DFT results

compound & symmetry & case & functional & remark & result \\
\hline
TiHf$_3$Ra$_4$O$_{12}$ & P4/mmm, #123 & - & HSE06 & - & average volume per atom 14.5 Å³/atom \\
RbCs$_2$Te$_3$ & C2/m, #12 & (0 2 1) face & r2SCAN & perhaps lowered by a distortion & surface energy γ 0.14 J m⁻² \\
In3AlSb4 & P-43m & - & r2SCAN+rVV10 & - & shear modulus 24 GPa; modulus of elasticity 63 GPa \\
Al4SnS8 & R3m & - & HSEsol & - & total magnetic moment per atom 0.00 Bohr magnetons per atom \\
Zn$_2$YBaGe$_2$ & P$\bar{3}$m1, #164 & - & r2SCAN & - & total magnetic moment per atom 0.00 Bohr magnetons per atom \\
Hf$_2$Lu$_2$O$_7$ & C2/m, #12 & - & r2SCAN0 & - & average volume per atom 15.5 Å³/atom \\
Sc$_4$Y$_3$LaO$_{12}$ & Pm, #6 & - & r2SCAN & - & ε$_∞$ (r2SCAN) 4.42 \\
Cu$_2$PSe$_4$ & I$\bar{4}$2m, #121 & - & r2SCAN, from the Fermi surface & - & average Drude plasma frequency 2.32 eV \\